crystal  symmetry  functional  computed band-gap energy [eV]
Rb5P2Br2  Cmce, no. 64  hybrid DFT (HSE06)  0.72
Na5PoO6  C2/m, no. 12  hybrid DFT (HSE06)  0.29
MgGaF6  Fm-3m  hybrid DFT (HSE06)  0.24
Cu2CdSiSeS3  Cm, no. 8  GW (G0W0@r2SCAN)  2.11